DFT results

| compound | symmetry | theory | remark | energy of formation [eV/atom] |
|---|---|---|---|---|
| Mg2Cd2TeSe3 | Pm | HSE | - | -1.01 |
| Zr3RhFe2Al3 | P-62m | GGA-PBEsol | - | -0.57 |
| CoRhRu | Pmm2, #25 | LDA | doubtful: it includes the strain energy of another functional's geometry | 0.14 |
| Ti3MoAl2 | P4/mmm | HSE | doubtful: it includes the strain energy of another functional's geometry | -0.38 |